DFT results

## alpha-quartz GeO2, O vacancy next to a Ge vacancy, q = +1, S = 1/2, approximately C1 symmetry
PBEsol on HSE06 geometries results
net spin on all the Ge atoms: 0.00 electrons
net spin on all the O atoms: 1.00 electrons